First-principles data

r²SCAN predicts that a (100) film of La3Pd (about 7 Å thick) has a work function of 2.86 eV.

r2SCAN+SOC predicts that AlCu₂Ta(110) (space group #123) (10.1 Å thick film) has a work function of 4.43 eV.

r²SCAN predicts that Al₃Ir(001) (space group #63) (8.4 Å thick film) has a work function of 4.29 eV.

MS-B86bl gives L10 IrNb(101) (9.1 Å thick film) (remark: doubtful: the cells may differ in a second way, such as a distortion that only some of them made, so their differences needn't come from the stated change) a work function of 4.46 eV.

rVV10 gives a two-dimensional crystal of Hf₃Se₂ (space group #139) (2-layer-thick film) (remark: doubtful) a work function of 4.11 eV.

r2SCAN+D3(BJ)-ATM+SOC predicts that a two-dimensional crystal of SnPd₅Te₂ (space group #139) (2-layer-thick film) has a work function of 4.50 eV.

HSEsol+SOC predicts that Co₂ZrMg(110) (space group #225) (8.6 Å thick film) has a work function of 4.01 eV.

r²SCAN gives VNbTa₂N₄(11-20) (space group #187) (5.8 Å thick film) a work function of 4.24 eV.

MVS gives ZnRhSb(110) (space group #216) (4.3 Å thick film) a work function of 4.48 eV.

GGA-PBEsol predicts that a slab cut parallel to the (11-20) plane of CoFeMn₂ (thickness ≈ 7 Å, Ni substituted for the outermost Mn) (remark: doubtful) has a work function of 4.32 eV.

HSE predicts that ordered Hf₂CSi₀.₅Ge₀.₅(11-20) (space group #187) (8.1 Å thick film) has a work function of 3.35 eV.

rev-vdW-DF2 predicts that InPt₄(001) (space group #74) (20.8 Å thick film) has a work function of 4.95 eV.

SOGGA predicts that ordered In₀.₆Al₀.₄P(100) (space group #12) (16.2 Å thick film) has a work function of 4.71 eV.

GGA-PBEsol predicts that Zn₄PtY₅(101) (space group #123) (3.5 Å thick film) has a work function of 3.50 eV.

r²SCAN predicts that a slab cut parallel to the (10-11) plane of SnFe (thickness ≈ 8 Å, Ge substituted for the outermost Sn) (remark: doubtful) has a work function of 4.53 eV.

MS-PBEl gives Ag₂Te₃(010) (space group #71) (13.0 Å thick film) (remark: doubtful) a work function of 3.77 eV.

HISS predicts that the (10-10) surface of CaIn2Bi2 (space group P63/mmc) (8.0 Å film) has a work function of 4.03 eV.

r²SCAN gives a slab cut parallel to the (001) plane of Ga₂PtLa (thickness: approx. 9 Å, indexing: ordered cell, substitution: Sn for outermost Ga) a work function of 4.25 eV.

MVS predicts that Hf₄SiP(101) (space group #124) (4.0 Å thick film) has a work function of 3.46 eV.

MS1 gives the (0001) surface of Pd (space group R-3m) (13.6 Å film) a work function of 5.18 eV. Measurements on Pd (Fm-3m) find a work function of 5.12 eV (given as minus the chemical potential of the bulk metal).

AM05 predicts that AlLa₂Si(010) (space group #11) (12.2 Å thick film) has a work function of 2.41 eV.

DFT-LDA predicts that a (001) film of CaGaAl2 (about 11 Å thick (on the ordered crystal's own axes), with Sn for the outermost Al) has a work function of 4.06 eV.

HISS gives TiSc₄N₄(100) (space group #87) (13.9 Å thick film) a work function of 1.98 eV.

rev-vdW-DF2 predicts that orthorhombic SnTi₃(010) (10.4 Å thick film) has a work function of 4.03 eV.